compound, system, method, remark, result
reaction MoCp2Cl2* + Si* → MoCp2Cl* + SiCl* on Mo(110) precovered with 11.4 Si per nm², slab area 1.75 × 10⁻¹⁴ cm² per cell, r2SCAN+rVV10//rev-vdW-DF2, the same calculation in rev-vdW-DF2 missed its lab check on clean surfaces' barriers; the surface itself rearranges, activation energy relative to the separately adsorbed reactants 1.04 eV
surface step Ti(CH₃)Cl₃* + SiH₃* → Ti(CH₃)Cl₂* + SiH₃Cl* at the (131) surface of C54-phase TiSi₂ with mixed Si/Ti termination (axes a < b < c), -, RPBE//rev-vdW-DF2, "the barrier may be too low, as DFT didn't follow the whole path", activation energy relative to the separately adsorbed reactants 1.51 eV
cyclo[CH₂CHCHCHCHCHCHCH](ads) + O(ads) → cyclo[CCHCH₂CHCHCHCHCH](ads) + OH(ads) on Rh(100), -, rev-vdW-DF2, this method missed its lab check, activation energy relative to the separately adsorbed reactants 1.03 eV
NbCl₅* + Si* → NbCl₄* + SiCl* on Si-terminated NbSi₂(101̄2) with a Si precoverage of 13.7 per nm², slab area 1.53 × 10⁻¹⁴ cm² per cell, r2SCAN+rVV10//rev-vdW-DF2, the same calculation in rev-vdW-DF2 missed its lab check on clean surfaces' barriers; a ligand has nearly left the adsorbed molecule; the surface itself rearranges; the layer has a lower arrangement that the search missed, activation energy relative to the separately adsorbed reactants 0.96 eV
hydrogenation of hfac* by N₂H₄* to hfacH* and NH₂NH* on Ir(100), "Hhfac: hexafluoroacetylacetone (enol), hfac: hexafluoroacetylacetonate", optB88-vdW//rev-vdW-DF2, the same calculation in rev-vdW-DF2 missed its lab check, activation energy relative to the separately adsorbed reactants 0.35 eV
reaction H2* + Cl* → HCl* + H* on Si-terminated NiSi2(111) precovered with 9.5 Cl per nm², slab area 1.15 × 10⁻¹⁴ cm² per cell, optB88-vdW//rev-vdW-DF2, "the same calculation in rev-vdW-DF2 missed its lab check on clean surfaces' barriers; the surface itself rearranges; the barrier may be too high, as the path starts above the reactants' lowest state; the layer rearranges into a higher form than its reference, and a lower one may exist; DFT didn't follow the whole path", activation energy relative to the separately adsorbed reactants 2.05 eV; reverse activation energy relative to the separately adsorbed products 2.01 eV
*AlH(CH₃)₂Cl + *NiCl → *Al(CH₃)₂Cl + *NiHCl on Al-terminated NiAl(100), -, RPBE//rev-vdW-DF2, a bond is so stretched that an adsorbate may be little more than its pieces; further bonds break past the saddle, activation energy relative to the separately adsorbed reactants 0.68 eV
reaction MoOCl₄* + H* → MoOCl₃* + HCl* on Mo/Si-terminated tetragonal MoSi₂(110), -, rev-vdW-DF2, this method missed its lab check, activation energy relative to the separately adsorbed reactants 1.29 eV
W(CH₃)₆* + H* -> W(CH₃)₅* + CH₄* on W (110), -, optB88-vdW//rev-vdW-DF2, "the same calculation in rev-vdW-DF2 missed its lab check; the path may rise further; a lower path, on which other bonds change too, may exist; only an estimate, as no saddle converged; further bonds break past the saddle", activation energy relative to the separately adsorbed reactants 0.32 eV
the reaction Si3H8* + Cl* → SiH3SiH2SiH2* + HCl* on Si-terminated TaSi2(10-12) precovered with 7.9 Cl per nm², 1.53 nm² cell, optB88-vdW//rev-vdW-DF2, "the same calculation in rev-vdW-DF2 missed its lab check on clean surfaces' barriers; the surface itself rearranges; the layer rearranges into a lower form than its reference; an adsorbed state may be short-lived; it may split as it lands; the layer has a lower arrangement that the search missed; the barrier may be too high, as the path starts above the reactants' lowest state; the layer rearranges into a higher form than its reference, and a lower one may exist; may include a further rebuilding of the surface", activation energy relative to the separately adsorbed reactants 2.33 eV
the reaction Ni(tmeda)Cl2* + AlCl2* → Ni(tmeda)Cl* + AlCl3* on Al-terminated Ni2Al3(10-11), tmeda: tetramethylethylenediamine, RPBE//rev-vdW-DF2, -, activation energy relative to the separately adsorbed reactants 0.43 eV
the reaction MoF5* + SiI3* → MoF4* + SiFI3* on Si-terminated Mo5Si3(110), -, rev-vdW-DF2, this method missed its lab check; the top lies below the separated reactants or products, activation energy relative to the separately adsorbed reactants 0.95 eV
PtF₆* + Si* -> PtF₅* + SiF* on Pt (111), -, RPBE//rev-vdW-DF2, "the saddle is only one stage's, and another may be higher; a lower minimum lies just before the saddle; DFT didn't follow the whole path", activation energy relative to the separately adsorbed reactants 0.04 eV
reaction TaH(NH2)Cp2* + H* → Ta(NH2)Cp2* + H2* on N-terminated ε-TaN(10-11), -, RPBE//rev-vdW-DF2, "an adsorbate's ring lies on the surface, and has nearly left its metal; the path's real top is probably higher; only an estimate, as no saddle converged; a reactant or product has no intact minimum", activation energy relative to the separately adsorbed reactants 0.97 eV
reaction Si2H6* + F* → SiH3SiH2* + HF* on Si-terminated PtSi(011) (axes b < a < c) precovered with 5.1 F per nm², slab area 1.58 × 10⁻¹⁴ cm² per cell, optB88-vdW//rev-vdW-DF2, "the same calculation in rev-vdW-DF2 missed its lab check on clean surfaces' barriers; it may split as it lands; the surface itself rearranges; only an estimate, as no saddle converged", activation energy relative to the separately adsorbed reactants 1.91 eV
reaction Co(iPr-amd)2* + O* → Co(CH3CH(CH2)NC(CH3)NCH(CH3)CH3)(iPr-amd)* + OH* on Co(0001), "iPr-amd: N,N'-diisopropylacetamidinate", optB88-vdW//rev-vdW-DF2, the same calculation in rev-vdW-DF2 missed its lab check, activation energy relative to the separately adsorbed reactants 1.19 eV
reaction RuCp2* + O* → Ru(cyclo[CCHCHCHCH])(Cp)* + OH* on Ru(0001) precovered with 10.1 O per nm², slab area 1.59 × 10⁻¹⁴ cm² per cell, r2SCAN+rVV10//rev-vdW-DF2, "the same calculation in rev-vdW-DF2 missed its lab check on clean surfaces' barriers; the barrier may be too high, as the path starts above the reactants' lowest state", activation energy relative to the separately adsorbed reactants 1.47 eV
step AlI₂* + CuCl* → AlClI₂* + Cu* on θ-CuAl₂(101) terminated by Al/Cu, -, optB88-vdW//rev-vdW-DF2, "the same calculation in rev-vdW-DF2 missed its lab check; the saddle is only one stage's, and another may be higher; DFT didn't follow the whole path", activation energy relative to the separately adsorbed reactants 0.01 eV
reaction Al(CH₃)₃F* + ZrF₃* → Al(CH₃)₂F* + Zr(CH₃)F₃* on Al-terminated D023-ZrAl₃(110), -, RPBE//rev-vdW-DF2, "the saddle is only one stage's, and another may be higher; DFT didn't follow the whole path", activation energy relative to the separately adsorbed reactants 0.39 eV
reaction Hf(NH2)Cp2* + H* → Hf(NH2)(Cp)* + CpH* on Hf/N-terminated HfN(100), -, r2SCAN+rVV10//rev-vdW-DF2, "the same calculation in rev-vdW-DF2 missed its lab check; the saddle is only one stage's, and another may be higher; a lower path, on which other bonds change too, may exist; the barrier may be far too high, as the path may not begin at the reactant's lowest pose; DFT didn't follow the whole path", activation energy relative to the separately adsorbed reactants 2.29 eV
reaction Zr(CH3)2Cp2* + H* → Zr(CH3)Cp2* + CH4* on Si-terminated ZrSi2(021) (axes c < a < b), -, optB88-vdW//rev-vdW-DF2, the same calculation in rev-vdW-DF2 missed its lab check, activation energy relative to the separately adsorbed reactants 1.24 eV